trigonal TeAs2 (space group P-3m1, no. 164), under an applied pressure of 1 GPa | r²SCAN+D3(BJ) | cell volume per atom 24.1 Å3/atom
tetragonal FeNi4PdSb (space group P4/mmm, no. 123), same cell size and shape as FePt4PdSb | r2SCAN (remark: doubtful) | avg. NN distance rNN 2.676 Å | average distance from the Ni site to its 10 nearest neighbors 2.736 Å
monoclinic HfSn2S5Se (space group Cm, no. 8), under an applied pressure of 1 GPa | r²SCAN+rVV10 | cell volume per atom 22.8 Å3/atom
Mg4Zn3CdSe8 (space group C2) | HSE06 | calculated smallest valence-to-conduction band gap at the same k-point 2.846 eV | hole conductivity effective mass (directional harmonic mean) 0.418 mₑ
tetragonal ZnIn2GeAs4 (space group I-42m, no. 121), same cell size and shape as ZnIn2SnAs4 | SG4 | elastic constant C44 37.86 GPa | νH 0.247 | polycrystalline longitudinal sound velocity 4.068 km/s | vt (polycrystal) 2.359 km/s | θD^el 261.3 K
LaCN2Cl (space group P21/m), -2.4% biaxial strain in the (001) plane | vdW-DF | average electron effective mass 1.96 mₑ
Ca2Cu3Zn (space group R-3m) | SevenNet-0 (machine-learned potential) | cell volume per atom 18.3 Å3/atom
monoclinic BaSnTi2O6 (space group Cm, no. 8) | r2SCAN | average distance from the Sn site to its 12 nearest neighbors 2.840 Å